Simulation summary

[r2SCAN+rVV10] F3H2Hg (space group P2_1/m): Bader partial charge averaged over Hg sites = 0.76 e, Bader partial charge averaged over H sites = 0.75 e, Bader partial charge averaged over F sites = -0.76 e